formula, symmetry, functional, energy of formation [eV per atom], experiment
ordered In0.4Ga0.6P0.2As0.8, #119, PBEsol, -0.25, -
ε-FeSi, P213, MACE-MPA-0 (machine-learned potential), -0.51, formation enthalpy -19 kcal/mol (298 K)